Computed values

| formula | symmetry | functional | remark | result |
|---|---|---|---|---|
| DyPdSb | P63mc | r2SCAN | 4f moments left out | total magnetic moment per atom 0.00 μB/atom |
| Br2C3Ca3 | Cmcm | r2SCAN | - | volumetric mass density 3.29 g/cc; E_compound − E_competing phases -15 meV atom⁻¹; cohesive energy 5.03 eV atom⁻¹ |
| Cd3STe2 | P3m1 | r2SCAN+rVV10 | - | volumetric mass density 5.54 g/cc; E_compound − E_competing phases 45 meV atom⁻¹; cohesive energy 2.57 eV atom⁻¹ |
| Au5BiRb12 | Immm | r2SCAN | - | calculated band-gap energy 0.00 eV |